Zr2Nb2CN (P3m1) by HSE06 -> calculated band gap 0.00 eV
CrMn3P4 (Pm) by HSE06 -> calculated band gap 0.00 eV
MgFe₄Ga₃ (No. 166), at 8 GPa by r2SCAN -> calculated band gap 0.00 eV
C4H12F4O2Te2Pb2 (P-1), at 4.5 GPa by mBEEF -> calculated band gap 3.42 eV
Co₂Ag₂Ir₃ (No. 8) by HSE06 (remark: doubtful: it relaxed to a cell whose proportions differ from the given one's by over 8%) -> calculated band gap 0.00 eV
dipotassium peroxide (No. 64) by HSE06 -> calculated band gap 4.00 eV
KRhF₆ (No. 148), -1% biaxial strain in the (10-10) plane by HSE06 (remark: doubtful: the cells may differ in a second way, such as a distortion that only some of them made, so their differences needn't come from the stated change) -> calculated band gap 1.87 eV
HfZrRh₄ (No. 216) by HSE12s+SOC -> calculated band gap 0.00 eV
Pd₅Au (No. 123) by HSE03 -> calculated band gap 0.00 eV
MnNi₅ (No. 189), -0.75% biaxial strain in the (0001) plane by HSE12s -> calculated band gap 0.00 eV
InGa2Al2P5 (C222) by M06-HF -> calculated band gap 5.95 eV
Cs₂KNiF₆ (No. 225) by TPSS -> calculated band gap 0.00 eV